{"formula": "Cu2HfTe3", "sg": "C2/m, no. 12", "xc": "DFT (r2SCAN)", "remark": "without LO-TO splitting", "top zone-centre optical mode [cm⁻¹]": 207}
{"formula": "SrAg2SnSeS3", "sg": "P1", "xc": "r2SCAN+rVV10", "remark": "without LO-TO splitting", "top zone-centre optical mode [cm⁻¹]": 352}
{"formula": "SrNb2V2O11", "sg": "Cm, no. 8", "xc": "DFT (r2SCAN)", "remark": "has imaginary modes; without LO-TO splitting", "top zone-centre optical mode [cm⁻¹]": 1011}
{"formula": "BaZrF6", "sg": "P21/c", "xc": "DFT (r2SCAN)", "remark": "without LO-TO splitting", "top zone-centre optical mode [cm⁻¹]": 567}
{"formula": "CaMn3(CO3)4", "sg": "R32, no. 155", "xc": "r2SCAN+U", "remark": "has imaginary modes; without LO-TO splitting", "top zone-centre optical mode [cm⁻¹]": 1473}
{"formula": "AgTeO3", "sg": "P2_1/m, no. 11", "xc": "DFT (r2SCAN)", "remark": "without LO-TO splitting", "top zone-centre optical mode [cm⁻¹]": 760}
{"formula": "SbS2", "sg": "C2/m, no. 12", "xc": "r2SCAN+rVV10", "remark": "without LO-TO splitting", "top zone-centre optical mode [cm⁻¹]": 482}
{"formula": "Fe3Ge2O8", "sg": "P2_1/c, no. 14", "xc": "r2SCAN+U", "remark": "without LO-TO splitting", "top zone-centre optical mode [cm⁻¹]": 825}
{"formula": "YSeF", "sg": "Cmcm", "xc": "DFT (r2SCAN)", "remark": "without LO-TO splitting", "top zone-centre optical mode [cm⁻¹]": 466}
{"formula": "CrSnSe3", "sg": "P2_1/m, no. 11", "xc": "r2SCAN+rVV10", "remark": "without LO-TO splitting", "top zone-centre optical mode [cm⁻¹]": 263}
{"formula": "PdTiTeO6", "sg": "P-31c, no. 163", "xc": "DFT (r2SCAN)", "remark": "without LO-TO splitting", "top zone-centre optical mode [cm⁻¹]": 678}
{"formula": "BaI2·2H2O", "sg": "C2/c, no. 15", "xc": "DFT (r2SCAN)", "remark": "without LO-TO splitting", "top zone-centre optical mode [cm⁻¹]": 3560}
{"formula": "C4H6N4O2", "sg": "Cmcm, no. 63", "xc": "r2SCAN+rVV10", "remark": "without LO-TO splitting", "top zone-centre optical mode [cm⁻¹]": 3325}
{"formula": "Ca2LaSbO6", "sg": "P2_1/c, no. 14", "xc": "DFT (r2SCAN)", "remark": "without LO-TO splitting", "top zone-centre optical mode [cm⁻¹]": 693}
{"formula": "NASICON-type KHf2(PO4)3", "xc": "DFT (r2SCAN)", "remark": "without LO-TO splitting", "top zone-centre optical mode [cm⁻¹]": 1228}
{"formula": "Li3Ni2SbO6", "sg": "C2/m, no. 12", "xc": "r2SCAN+U", "remark": "without LO-TO splitting", "top zone-centre optical mode [cm⁻¹]": 637}